Computed values

compound, symmetry, system, theory, remark, result
Ru₂B₃, "P6₃/mmc, hexagonal", "substitutional Sc on the Ru site, 1 in 16", optB86b-vdW, doubtful: it includes the strain energy of another functional's geometry, substitutional energy 1.1 eV
SnGe₈Si₃, "P1, triclinic", "substitutional Al on the Ge site (site 6 of 8), 1 in 16", PET-OMAD-S (machine-learned potential), -, substitutional energy 0.3 eV
CdSnAsSb, "Cc, monoclinic", "(010) slab, 9.0 Å film", HLE16, -, ionization potential (IP) 6.0 eV
Ag₅PO₄Te, "P4/nmm, tetragonal", "substitutional Sb on the P site, 1 in 4", r²SCAN, -, "cell length a 7.083 angstrom; unit cell dimension c 7.365 angstrom; ⟨dNN⟩ (dopant site, 4-fold coordination) 1.887 angstrom; change in cell volume per atom 2.500 %"
NbWMo₃, "I4mm, tetragonal", "(110) slab, 8.9 Å film", PET-OMat-S (machine-learned potential), -, surface formation energy 2.8 J m⁻²
pyrite-type PdN₂, -, -, r2SCAN+D3(BJ)-ATM, "doubtful: the k-points may have missed a band edge, or a crossing of bands", theoretical energy gap between occupied and unoccupied states 0.022 eV
Sc₃PdAg₂, "P4/mmm, tetragonal", "(101) slab, 9.5 Å film", HISS, doubtful: it includes the strain energy of another functional's geometry, surface formation energy 1.4 J m⁻²
Pt4Ni3Pd3Cu2, I4/mmm, -, HISS, doubtful, cell volume per atom 14 A^3/atom
CdI2-type SiS₂, -, "sheet, 1 layer", r2SCAN+rVV10, -, theoretical smallest direct gap 2.403 eV
CoNiB2, C2/m, -, r²SCAN, -, cell volume per atom 8 A^3/atom
La₂CuZn₄Al₃, "P4̄m2, tetragonal", "neutral Cu antisite on the Al site (5-fold site), 30-atom cell", LDA, -, DOS within ~0.4 eV of EF 0.527 states/eV per atom
Zr₄C₂O, "C2/m, monoclinic", -, SevenNet-l3i5 (machine-learned potential), -, E_f -1.3 eV atom⁻¹